[scalar-relativistic PBE0] an isolated pair of neutral V and Ag atoms, lowest electronic state found, classical scattering by the repulsive part of the potential, by centre-of-mass energy (remark: not checked against measurements): σm at 100 eV = 4.03 Å², σm at 300 eV = 2.49 Å², σm at 1000 eV = 1.38 Å², σm at 3000 eV = 0.721 Å²
[scalar-relativistic Hartree-Fock] isolated neutral O–Xe atom pair, lowest electronic state found, classical scattering, repulsive part of the potential, vs. center-of-mass energy (remark: not checked against measurements): σm at 100 eV = 3.22 Å², σm at 300 eV = 1.95 Å², σm at 1000 eV = 0.936 Å², σm at 3000 eV = 0.426 Å²
[scalar-relativistic MP2] isolated neutral Ga–Nb atom pair, lowest electronic state found, classical scattering, repulsive part of the potential, vs. center-of-mass energy (remark: not checked against measurements; less sure, as one determinant describes the pair poorly): σm at 100 eV = 4.23 Å², σm at 300 eV = 2.61 Å², σm at 1000 eV = 1.43 Å²
[scalar-relativistic MP2] an isolated pair of neutral Rh and Ta atoms, lowest electronic state found, classical scattering by the repulsive part of the potential, by centre-of-mass energy (remark: not checked against measurements; less sure, as one determinant describes the pair poorly; far from CCSD(T), as second order isn't enough): σm at 100 eV = 4.64 Å², σm at 300 eV = 3.19 Å², σm at 1000 eV = 1.92 Å², σm at 3000 eV = 1.09 Å²
[scalar-relativistic CCSD(T)] an isolated pair of neutral V and Pt atoms, lowest electronic state found, classical scattering by the repulsive part of the potential, by centre-of-mass energy (remark: not checked against measurements; less sure, as one determinant describes the pair poorly): σm at 100 eV = 4.11 Å², σm at 300 eV = 2.70 Å², σm at 1000 eV = 1.56 Å², σm at 3000 eV = 0.848 Å²
[scalar-relativistic MP2] isolated neutral Ru–Ag atom pair, lowest electronic state found, classical scattering, repulsive part of the potential, vs. center-of-mass energy (remark: not checked against measurements): σm at 100 eV = 4.84 Å², σm at 300 eV = 3.13 Å², σm at 1000 eV = 1.82 Å²
[scalar-relativistic LDA] isolated neutral Sc–Tc atom pair, lowest electronic state found, classical scattering, repulsive part of the potential, vs. center-of-mass energy (remark: not checked against measurements): σm at 100 eV = 3.59 Å², σm at 300 eV = 2.35 Å², σm at 1000 eV = 1.32 Å², σm at 3000 eV = 0.659 Å²
[scalar-relativistic ωB97M-V] isolated neutral Te–Lu atom pair, lowest electronic state found, classical scattering, repulsive part of the potential, vs. center-of-mass energy (remark: not checked against measurements): σm at 100 eV = 5.71 Å², σm at 300 eV = 3.63 Å², σm at 1000 eV = 2.05 Å², σm at 3000 eV = 1.15 Å²